Calculated properties

According to HSE06-D3(BJ)//r2SCAN+rVV10, the reaction Ga(CH3)3(g) → Ga(CH3)2* + CH3* (dissociative adsorption; Ga(CH3)2 goes to the P atom and CH3 to the Ga atom) at two bonded surface atoms (bare Ga and bare P) on pristine GaP(110) (A$_{cell}$ = 1.25 nm²) (remark: its k-points omit Γ, so the gap may be too wide) has a calculated thin-slab E$_g$ including surface states prior to reaction of 2.34 eV, a pre-reaction HOMO level of the slab relative to E$_{vac}$ of -6.03 eV, a slab LUMO energy relative to vacuum before the reaction step of -3.69 eV and a calculated electronic gap of the thin slab model with its surface states after reaction and before any product desorbs of 2.34 eV.
According to rev-vdW-DF2 on r2SCAN+rVV10 geometries, one H2 molecule on free-standing monolayer 1H-WS2 with two S vacancies, one in each face and as close as they can be (remark: r2SCAN+rVV10 missed its lab check on the few such cases measured; the molecule can also react with the sheet) has an adsorption energy at the physisorption minimum (negative for binding) of -0.078 eV.
At the transition-state theory on r2SCAN+rVV10 level, HfCl4 adsorbed on a full inhibitor layer of 1,2,4-triazole (bound by triazole → C2H3N3*; 2.7 per nm²) on clean W(110) surface (lateral cell area 1.48 nm², under 10 Pa of gas) (remark: not checked against measurements; with estimated vibrations) shows a common logarithm of the fraction of sites occupied by the intact molecule at equilibrium at 250 °C, disregarding reactions of 0.0.
At the ωB97M-V/SMD//B3LYP-D4 with no outer waters level, the monoanion [AsO$_2$(HO$_2$)$_2$]⁻ in water solution (distorted tetrahedral, singlet, ligand bound by 2 O, protonated at O ×2; ligand, in any protonation state: peroxide) shows a Wiberg bond order of the As–O bond to the ligand of 0.62 and a Wiberg bond order between As and the oxo ligand of 1.16.
At the LDA level, rock-salt GaN doped with 4.17 at.% Sb (cation basis) (unstressed, disorder represented by a single Ga$_{46}$Sb$_2$N$_{48}$ quasirandom cell) (remark: the same calculation in r2SCAN+rVV10 missed its lab check; an electronic state is unsure; a structure has almost no gap, so the k-mesh may be too coarse) shows a ΔE relative to wurtzite of 810.2 meV per formula unit.
According to HSE06 ΔSCF on r2SCAN+rVV10 geometries, a surface O atom (bonded to 5 Mg, and to Ga of the adsorbate; 0.2 Å above the adsorbate-free surface's top heavy atom) beside intact adsorbed GaMe3 on bare (100) face of MgO (surface concentration Γ = 0.71 nm⁻²) (remark: its lab check passed, but had no case like this) has an O 1s binding energy (referenced to the vacuum level of the adsorbate-free surface, calibrated to one measured line) of 534.30 eV and an O 1s CLS relative to the substrate component of 0.60 eV.
According to LDA, Ruddlesden-Popper Sr3Ti2O7 with 1 La for Sr and 1 Na for Sr in 2 formula units (lowest arrangement found, stress-free, space group P1, the ideal Ruddlesden-Popper cell's axes a ≤ b, single domain at 0 K and fixed strain) (remark: the same calculation in r2SCAN+rVV10 missed its lab check; the cell is polar, so this may be a frozen ferroelectric's response) has a Tr(ε$_{static}$)/3 of 69.2, a static dielectric constant ε$_0$ in the a direction of 97.2, a static relative permittivity along the b axis of 89.4 and a c-axis static dielectric constant of 21.1.
At the RPBE level, a single Cu adatom at an A step (with a square microfacet) of Ru(0001) shows a relative energy of the lower-edge step site (terrace = 0) of -0.695 eV.
According to r2SCAN on HSE06 geometries, Fe on the Ti site in rutile (titanium dioxide) (charge +1, spin 3/2, about C2v symmetry, nucleus: O with 3 Ti at 1.88 to 2.20 Å, 4.34 Å from the atom with the most spin) (remark: this charge is never the stable one; the ground state is unsure; in a test radical the isotropic part was over 25% off the all-electron value) has an isotropic hyperfine parameter a for ¹⁷O of 0.34 MHz and a ¹⁷O dipolar hyperfine coupling T (A∥ = a$_{iso}$ + 2T) of 0.28 MHz.
According to harmonic transition-state theory on RPBE//rev-vdW-DF2, the reaction Mo((CH3)3CN)2Cl2* + AlH3* → Mo((CH3)3CN)2Cl* + AlH3Cl* on Mo(110) (remark: a bond is so stretched that an adsorbate may be little more than its pieces; a lower path, on which other bonds change too, may exist; a lower minimum than the products' lies just after the saddle; the barrier may be far too high, as the path may not begin at the reactant's lowest pose) has a log₁₀(k_−1/s⁻¹), reverse step, per site with θ = 1 for each reacting adsorbate, T = 300 °C of 3.0.
At the r2SCAN+rVV10 level, a free-standing ZrO$_2$ slab (parent phase: polar orthorhombic Pca21, orientation: (110), cation layers: 8) (polar axis along c, 3 HCl adsorbed on each surface per 37 Å² cell) (remark: not checked against measurements; sensitive to the arrangement of H; the k-mesh can miss a band edge) shows an ionization energy averaged over both surfaces of 8.22 eV, an electron affinity averaged over both surfaces of 4.23 eV and a calculated band gap (counting any surface states) of 3.99 eV.
According to RPBE-D3//r2SCAN+rVV10, XeF2 adsorbed on amorphous Si3N4 with 4.3 NH2 and 4.3 NH per nm² (coverage 0.86 per nm², reacted: split into Xe (unbound) and 2 × F (on Si), 2 Xe-F bonds opened) (remark: not checked against measurements; one small patch, and a learned potential made the glass; the surface is metastable, as it has a lower form; other products may be lower) has a reactive chemisorption energy, gas-phase reference (negative = exothermic) of -4.63 eV.